PBEsol on rescaled r2SCAN geometries gives a free-standing (001) slab, 0.4 nm thick, of Mo₂N (No. 141) (6 atomic layers) an electronic density of states at the Fermi energy, N(EF) of 0.714 states/(eV atom).
r2SCAN+rVV10//rev-vdW-DF2 predicts that the reaction BC* → B* + C* on Ru/Si-terminated CsCl-type RuSi(110) (remark: the same calculation in rev-vdW-DF2 missed its lab check; the surface itself rearranges) has a reaction barrier measured from the adsorbed reactant of 1.20 eV.
RPBE on r2SCAN geometries gives the recoil ejection of SiF from the surface of Si(111) surface with every top-layer atom capped by a single F (kick along the outward normal to the group SiF as a whole, which has 3 Si-Si bonds to the surface and whose Si lies 1.61 Å below the highest atom, 1.15 nm² cell at 0 K) (remark: the same calculation in r2SCAN missed its lab check on differences between elements' cohesive energies) a neutral SiF removal energy at frozen geometry of 5.19 eV.
B2GP-PLYP-D3(BJ)//ωB97X-D3(BJ) gives the gas-phase dissociative ionization e⁻ + pyrimidine → C4H3N2⁺ (SMILES [c]1cncnc1) + H + 2 e⁻ (remark: this method's mean absolute error is over its lab check's limit) a 0 K thermochemical threshold energy of 13.65 eV.
HSE06 on r2SCAN+rVV10 geometries gives LaLuO3 (Pnma) (remark: 4f levels left out) a calculated bandgap energy of 6.59 eV. In experiments on LaLuO3 (Pnma), the optical gap is 5.6 eV (perovskite).
RPBE-D3//r2SCAN+rVV10 gives pyridine adsorbed on bare monoclinic ZrO2(-111) (coverage 0.75 per nm², intact) an energy of adsorption, negative when adsorption is favorable of -1.23 eV.
RPBE predicts that a regular Ge-O bond near the interface of GeO2 on Ge(001) (1.4 Å into the amorphous GeO2 from interface 1, total charge 0, reaction: Ge-O + HF → Ge-F + H-O) (remark: one path at one site in one model; may include a change elsewhere in the stack; the bonds that change differ from those named; more than one step, with one saddle converged; not checked against measurements) has a transition-state energy relative to the isolated neutral site and gas-phase HF of 0.77 eV.
ωB97X-D3(BJ) predicts that the pre-reaction complex of the gas-phase protolysis Al(CH₃)₂Cl + CH₃OH → Al(CH₃O)(CH₃)₂ + HCl (singlet) has a hydrogen–chlorine distance for the bond that the reaction forms of 3.19 Å and a H-Cl MBO (bond formed on reaction) of 0.00.
RPBE//rev-vdW-DF2 predicts that the reaction Ru(EtCp)(dmpd)* + O* → Ru(CH3C(CH)CHC(CH2)CH3)(EtCp)* + OH* on Ru(0001) (dmpd: 2,4-dimethylpentadienyl) (remark: an adsorbed state has a lower form, perhaps behind a barrier) has an activation barrier with respect to the separately adsorbed reactants of 1.23 eV.
PBEsol + non-self-consistent spin-orbit coupling on rescaled r2SCAN geometries gives MoSi₂ (No. 139) a bulk DOS at the Fermi level of 0.0800 states/(eV atom).
r2SCAN+rVV10 predicts that wurtzite AlN co-doped with Ca (12.5% of cation sites) and Zr (12.5% of cation sites) (stress-free, one quasi-random Al36Ca6Zr6N48 cell, uniform polarization reversal through the layered hexagonal structure) (remark: this method missed its lab check; real films switch at far lower fields) has a forward intrinsic coercive field (maximum-slope estimate from the switching path) of 21.3 MV/cm and an Ec,int from the path's maximum slope, backward direction of 19.6 MV/cm.
optB88-vdW//rev-vdW-DF2 gives the reaction SiH2Br* → SiHBr* + H* on Si-terminated TiSi(210) (axes b < c < a) (remark: not checked against measurements) a reaction energy with each species adsorbed separately of 0.14 eV.
HSE06 on r2SCAN+rVV10 geometries predicts that polar orthorhombic (Pca21) ZrO2 with Lu on 6.25% of the cation sites and compensating vacancies on 1.56% of the O sites ((111) film at 0% biaxial strain, one quasi-random Zr30Lu2O63 cell) (remark: not checked against measurements) has a calculated bandgap energy (counting any defect levels) of 4.85 eV.
DFT-HSE06 predicts that a Cl–vacancy defect pair (Cl_C–V_Si) in 4H-SiC (4H polytype, charge +2, spin 3/2, on the hexagonal site of Si and the quasi-cubic site of C, about Cs symmetry, nucleus: C with 4 Si at 1.88 to 1.89 Å, 2.91 Å from the atom with the most spin, mean of 4 alike) (remark: a state with opposed spins is lower; the ground state is unsure) has a carbon-13 contact hyperfine coupling of 6.18 MHz, a dipolar part of the ¹³C hyperfine interaction, (A∥ − A_iso)/2 of 1.64 MHz, a local spin population from Voronoi analysis of 0.044 electrons, a s-projected spin magnetization within the atom's PAW sphere of 0.003 electrons and a l = 1 component of the spin population in the atom's PAW sphere of 0.025 electrons.
RPBE//r2SCAN+rVV10 predicts that the reaction O-GaMe2* + O3 → O-GaMe(CH2-OOOH)* (oxidant's insertion; following O-H* + GaMe3 → O-GaMe2* + CH4; the grafted Ga is bonded to one O and one OH of the surface) on α-cristobalite SiO2(101) with 4.9 single silanols per nm² (1.63 nm² cell) (remark: not checked against measurements; an electron probably moves on adsorption; one determinant describes ozone poorly; the surface has already gained unpaired spins) has an energy barrier measured from the adsorbed state of 1.07 eV.
ωB97M-V without VV10//ωB97X-D3(BJ) gives gaseous SF4Cl (name: chlorotetrafluorosulfur) an electric dipole moment of 0.23 D.
RPBE predicts that Nb (Im-3m) (remark: not checked against measurements) has a squared Drude plasma energy of 79.5 eV².
DFT-r2SCAN gives polar orthorhombic (Pca21) ZrO2 with La on 6.25% of the cation sites, Si on 3.12% of the cation sites and compensating vacancies on 1.56% of the O sites (stress-free, one quasi-random Zr29La2SiO63 cell) (remark: not checked against measurements) an a-axis length of 5.302 Å, a lattice constant b of 5.117 Å and a c-axis lattice parameter of 5.143 Å.
ωB97M-V//PBE0-D3(BJ) gives the gas-phase reaction MoO2Br2 → MoOBr2 + O (remark: not checked against measurements; unsure, as CCSD(T) disagrees) a bond dissociation energy at 298 K (as an enthalpy) of 557.5 kJ mol⁻¹, a reaction free energy at 298 K and 1 bar of 510 kJ mol⁻¹, a reaction free energy at 500 K and 1 bar of 478 kJ mol⁻¹ and a reaction free energy at 700 K and 1 bar of 446 kJ mol⁻¹.
PBEsol + dilute-defect thermodynamics gives PdSi (No. 62) (0.2 at.% excess Si) (remark: the same calculation in r2SCAN missed its lab check on diffusion in compounds; a lower path may exist) an effective activation energy of Pd vacancy diffusion along the c axis at 300 °C (formation + migration) of 2.50 eV, a Q_eff ∥ c (300 °C, Pd antisite-vacancy pair, formation + migration) of 6.41 eV, a Q_eff ∥ c (300 °C, Si antisite-vacancy pair, formation + migration) of 2.18 eV and an effective activation energy for divacancy-mediated diffusion along the c axis at 300 °C (formation + migration) of 2.62 eV.
r2SCAN + Boltzmann transport with electron-phonon scattering gives Ga₂PdLi (No. 225) (remark: this method missed its lab check on Hall coefficients for a constant mean free path) an initial slope dρ_H/dB of the ordinary Hall resistivity at 295 K (negative if electron-like) of 1.05 ×10⁻¹⁰ m³/C and a lattice-scattering-limited Hall mobility at 295 K of 9.9 cm² V⁻¹ s⁻¹.
harmonic transition-state theory on RPBE//rev-vdW-DF2 gives SiCl₃OCH₃(a) → CH₃O(a) + SiCl₃(a) at the Si-terminated TaSi₂(101̄2) surface (remark: DFT didn't follow the whole path) a log10 of the backward rate constant in site⁻¹ s⁻¹ at 300 °C and unit coverages of 1.3 and a log10 of the probability of reaction per surface impingement from the gas at 300 °C of -15.9.
HSE06 on r2SCAN geometries predicts that an O atom (bonded to 1 In, 1 Ga and 1 Zn; 3.97 Å from the defect) at interstitial H (charge -1; as a hydroxyl; nearest metals Zn at 2.5 Å, In at 2.7 Å, Zn at 2.7 Å, Ga at 3.0 Å and Zn at 3.2 Å) in underdense amorphous InGaZnO₄ of density 5.24 g/cm³ (remark: such values missed their lab check; a learned potential made the glass; metals trap two of the electrons, and in HSE06 such forms are almost never as stable as charge +1; includes a lasting rearrangement of the glass; the sign means little, as η is near 1) has a nuclear quadrupole coupling constant C_Q of ¹⁷O of 4.66 MHz.
PBEsol on HSE06 geometries gives Mg on In's site next to a vacancy of O in bixbyite In2O3 (Ia-3) (charge +2, spin 1/2, on the In site with 6 O at a mean 2.19 Å, about C1 symmetry, nucleus: In with 6 O at 2.15 to 2.26 Å, 2.26 Å from the atom with the most spin) (remark: the isotropic part lacks core polarization) an A_iso(¹¹⁵In) of -58.3 MHz and an axial hyperfine parameter b for indium-115 (with A∥ = a + 2b) of -1.42 MHz.